Crystal	Case	Method	Remark	Activation barrier from the separately adsorbed reactants [eV]
surface reaction HI* + Br* → HBr* + I* on the Mo(110) surface	-	RPBE//rev-vdW-DF2	-	0.24
reaction Ru(acac)3* + O* → Ru(acac)2* + CH3C(O)2CHC(CH3)O* on Ru(0001) precovered with 5.0 O per nm²	1.59 nm² cell, acac: acetylacetonate	RPBE//rev-vdW-DF2	the barrier may be far too high, as the path may not begin at the reactant's lowest pose; the barrier may be too low, as DFT didn't follow the whole path; DFT didn't follow the whole path	1.93